Task: estimate the PBEsol result for the (100) surface of W2Co2CSe [Pmn21] (5.7 Å film).
Answer: surface energy 1.7 J/m2

Q: What does PBE give for the hexagonal Pb2W(0001) surface [P6_222] (10.2 Å film)?
A: The surface energy is 0.5 J/m2.

Q: What does LDA give for the (10-10) surface of VMoN2 [P-3m1] (4.8 Å film) (remark: doubtful: it includes the strain energy of another functional's geometry)?
A: The surface energy is 2.5 J/m2.

Task: estimate the MACE-MPA-0 (machine-learned potential) result for the (101) surface of Zr2Si [I4/mcm] (10.3 Å film).
Answer: surface energy 1.9 J/m2

Q: What does r2SCAN+D4 give for the (10-10) surface of wurtzite CdTe [P63mc] (15.9 Å film) (remark: doubtful: it includes the strain energy of another functional's geometry)?
A: The surface energy is 0.3 J/m2.

Task: estimate the TPSS result for the α-quartz O2Si(0001) surface (9.1 Å film) (remark: doubtful: it includes the strain energy of another functional's geometry).
Answer: surface energy 2.4 J/m2
Measurements on O2Si (quartz, P3121) find a mean surface energy of 0.78 J/m² (powder).

Q: What does PET-MAD-S 1.6 (machine-learned potential) give for the (110) surface of WCuAl4 [Cmme] (9.0 Å film)?
A: The surface energy is 1.4 J/m2.

Q: What does SevenNet-l3i5 (machine-learned potential) give for the rhombohedral Al4CuRu(11-20) surface [R-3m] (6.1 Å film)?
A: The surface energy is 1.3 J/m2.

Task: estimate the PET-MAD-S 1.6 (machine-learned potential) result for the rhombohedral ordered In0.6Al0.4P(11-20) surface [R3m] (6.1 Å film).
Answer: surface energy 0.8 J/m2

Q: What does PBEsol give for the cubic Fe(001) surface [Fm-3m] (5.5 Å film) (remark: doubtful)?
A: The surface energy is 3.0 J/m2.
Experimentally, Fe (phase not stated) has a mean surface energy of 1.95 J/m² (crystal-vapour).

Task: estimate the PBE result for the (110) surface of chalcopyrite CuGaSe2 [I-42d] (8.0 Å film).
Answer: surface energy 0.3 J/m2

Q: What does MEAM (force field) give for the orthorhombic Cu3Ni(110) surface [Pmmm] (8.3 Å film)?
A: The surface energy is 1.2 J/m2.